DFT-LDA run on cubic BaCuAs (P2_13, no. 198) finished: calculated max. energy gap near E_F = 0.716 eV, calculated energy gap between occupied and unoccupied states = 0.716 eV
hybrid DFT (HSE06) run on monoclinic ordered Ga0.375Al0.625As (Pm, no. 6), silicon at the aluminum position (site 2 of 5), 1 in 10 finished: calculated max. energy gap near E_F = 1.618 eV, calculated energy gap between occupied and unoccupied states = 0.000 eV
HSE06+D3(BJ) run on trigonal Sn3Pt2S8Se2 (P3m1, no. 156), neutral sulfur vacancy defect (site 4 of 8), 60-atom cell finished: calculated max. energy gap near E_F = 0.711 eV, calculated energy gap between occupied and unoccupied states = 0.711 eV
hybrid DFT (HSE06) run on double perovskite Sr2LuBiO6 (remark: doubtful) finished: calculated max. energy gap near E_F = 3.594 eV